DFT results

formula  system  theory  remark  segregation energy from a substitutional site in bulk WSi2 (negative if bound) [eV]
P_W at the (112)[1-10] symmetric tilt grain boundary in C11b WSi2  replacing the least crowded tungsten atom, one solute atom for every 0.82 nm²  DFT (r2SCAN)  not checked against measurements; the solute relaxes over 1 Å off that site  -2.57